DFT results

crystal; space group; theory; result
tetragonal YIn2Bi; P4/mmm; r2SCAN+rVV10; "Im ε_inter at ħω = 0.5 eV 95; Im ε_inter at ħω = 0.75 eV 52; Im ε_inter at ħω = 1 eV 39; Im ε_inter at ħω = 1.25 eV 30; Im ε_inter at ħω = 1.5 eV 29; Im ε_inter at ħω = 2 eV 21"
rhombohedral Y16Mg3Ni4Al; R3m; r2SCAN; "Y 4d partial density of states at the Fermi level per eV per Y atom 1.10; Ni 3d partial density of states at the Fermi level per eV per Ni atom 0.33; Al 3p partial density of states at the Fermi level per eV per Al atom 0.59"
monoclinic C2H7AgN6O; P2_1/c; r2SCAN+rVV10; "effective electron mass at 16° to the a direction 1.6 m_0; effective electron mass at 16° to the ab-plane normal 3.1 m_0"
orthorhombic Sc3Mo; Pnma; r2SCAN; "reflectivity for light of wavelength 450 nm 60 %; reflectivity for light of wavelength 550 nm 62 %; reflectivity for light of wavelength 633 nm 59 %; reflectivity for light of wavelength 650 nm 59 %"
tetragonal C20H20AgF6N4P; I-4; r2SCAN+rVV10 shifted to the HSE06 gap; "direct absorption onset at α = 1 μm⁻¹ 4.25 eV; calculated onset energy in excess of the band gap E_g 0.17 eV; direct absorption onset at α = 10 μm⁻¹ 4.88 eV; absorption coefficient at 589 nm from direct transitions 0.00 per μm; limiting efficiency of a 0.5-micrometre-thick solar cell based on the direct absorption spectrum 0.0 %"
orthorhombic Hf2ZrSe; Cmcm; r2SCAN; volume 20 Å³/atom
Ti3GaB4; Pmmm; r2SCAN; "Ti 3d electron count per atom (filled states) 2.9; occupied Ti 3d band centre relative to E_F -2.84 eV; Ga 4s electron count per atom (filled states) 1.0; occupied Ga 4s band centre relative to E_F -8.11 eV; Ga 4p electron count per atom (filled states) 2.3; occupied Ga 4p band centre relative to E_F -4.04 eV"
tetragonal Hf6MoAl; I4/mmm; r2SCAN; "minimum hafnium–aluminum bond distance d_min 2.88 Å; minimum hafnium–molybdenum bond distance d_min 2.88 Å; NN Hf–Hf separation 3.13 Å"
rhombohedral Y4Ge3S12; R3c; r2SCAN; "modulus of elasticity in shear 16.1 GPa; tensile modulus 44.2 GPa; Poisson's ratio σ 0.37; crystal density 3.86 g/cm^3; inverse volume compressibility 56.2 GPa; universal elastic anisotropy index 2.2"
monoclinic CuPtAsO6; C2/c; r2SCAN+U; "electric field gradient (EFG) V_zz at copper nuclei -22.2 ×10²¹ V/m²; electric field gradient asymmetry η at the copper nucleus 0.19; absolute value of eQV_zz/h at the copper nucleus 118 MHz; highest ν_NQR(Cu) 59.3 MHz; electric field gradient (EFG) V_zz at arsenic nuclei 4.12 ×10²¹ V/m²; electric field gradient asymmetry η at the arsenic nucleus 0.40"
tetragonal Pr9Ga4; I4/m; r2SCAN; maximum ρλ over the transport axes 42.8 ×10⁻¹⁶ Ω m²
monoclinic Sr2La2Cr3MoO12; C2/m; r2SCAN+U; "m_e*[100] 1.3 m_0; m_e* along b 4.1 m_0; electron effective mass perpendicular to the ab plane 29 m_0"
YMg14Ni; Amm2; r2SCAN; "unscreened free-carrier plasma energy ħω_p 4.13 eV; lowest principal unscreened plasma frequency 3.15 eV; energy of the lowest plasmon mode 11.09 eV; localised surface plasmon Q factor (−ε_1/ε_2) for 633 nm light 1.5; opaque-surface solar absorptance α_sol 18 %; daylight transmission at 10 nm thickness 22 %"
C13H10ClN3OS; P-1; r2SCAN+rVV10; minimum carbon–chlorine bond distance d_min 1.74 Å
rhombohedral FrAmTe2; R-3m; r2SCAN+rVV10; "CIELAB lightness L* 51; CIE 1976 a* coordinate 8; CIELAB b* -1; metric chroma C*_ab 8"
Mo3CrGa2C2; P3m1; r2SCAN; average chromium spin moment with its induced spin polarisation included 2.4 μB